{"formula": "gaseous MnI(CO)4⁻", "case": "doublet, anion of: tetracarbonyliodomanganese", "xc": "ωB97X-D3(BJ)", "Hirshfeld charge q(Mn) [e]": -0.12, "Hirshfeld charge q(I) [e]": -0.36, "min. signed Hirshfeld charge on one CO ligand [e]": -0.16, "maximum Hirshfeld partial charge among the CO ligands [e]": -0.09, "Hirshfeld ρ_s(Mn)": 0.73, "Hirshfeld ρ_s(I)": 0.07}
{"formula": "gaseous MnOBr2", "case": "name: dibromooxomanganese", "xc": "ωB97X-D3(BJ)", "Hirshfeld charge q(Mn) [e]": 0.45, "Hirshfeld charge q(O) [e]": -0.20, "per-atom Br Hirshfeld charge [e]": -0.12, "Hirshfeld ρ_s(Mn)": 3.07, "Hirshfeld ρ_s(O)": -0.20, "Hirshfeld spin density on each bromine atom": 0.07}
{"formula": "gaseous MnI", "case": "name: manganese monoiodide", "xc": "ωB97X-D3(BJ)", "Hirshfeld charge q(Mn) [e]": 0.30, "Hirshfeld charge q(I) [e]": -0.30, "Hirshfeld ρ_s(Mn)": 5.79, "Hirshfeld ρ_s(I)": 0.21}
{"formula": "gaseous MnCl(CO)5⁻", "case": "doublet, anion of: pentacarbonylchloromanganese", "xc": "ωB97X-D3(BJ)", "Hirshfeld charge q(Mn) [e]": -0.10, "Hirshfeld charge q(Cl) [e]": -0.54, "min. signed Hirshfeld charge on one CO ligand [e]": -0.15, "maximum Hirshfeld partial charge among the CO ligands [e]": -0.05, "Hirshfeld ρ_s(Mn)": 0.54, "Hirshfeld ρ_s(Cl)": 0.19}